DFT results

According to r²SCAN+rVV10, the reaction As-As + H2 → As-H + H-As of one molecule with one As-As bond in amorphous As2Se3 (at one 2.54 Å bond picked for a low product, with the attacked As bonded to 2 Se and 1 As, and the leaving As to 2 Se and 1 As at angles of 84° and 114° to the bond, at the transition state) (remark: a learned potential made the glass; a higher saddle may lie on the way) has a net charge on the attacked As by Bader partitioning of 0.37 e, an atoms-in-molecules (AIM) net charge of the leaving arsenic of 0.39 e, a q_Bader(attacking H of the molecule) of -0.07 e and an atoms-in-molecules (AIM) net charge of the transferred hydrogen of -0.02 e.